{"compound": "tetragonal NbReW2", "space_group": "P4mm", "method": "GGA-PBEsol", "wavenumber of the lowest-lying optical phonon at the Brillouin zone centre (negative if imaginary) [cm⁻¹]": 127.1}
{"compound": "marcasite-type ruthenium diantimonide", "system": "+1% biaxial strain in the (001) plane", "method": "r2SCAN meta-GGA", "wavenumber of the lowest-lying optical phonon at the Brillouin zone centre (negative if imaginary) [cm⁻¹]": 92.09}
{"compound": "trigonal CHfN2W2", "space_group": "P3m1", "method": "SevenNet-0 (machine-learned potential)", "remark": "doubtful: it relaxed to a cell whose proportions differ from the given one's by over 8%", "wavenumber of the lowest-lying optical phonon at the Brillouin zone centre (negative if imaginary) [cm⁻¹]": -53.02}
{"compound": "hexagonal lithium phosphide", "space_group": "P63/mmc", "system": "+1% biaxial strain in the (0001) plane", "method": "r2SCAN meta-GGA", "wavenumber of the lowest-lying optical phonon at the Brillouin zone centre (negative if imaginary) [cm⁻¹]": 129.7}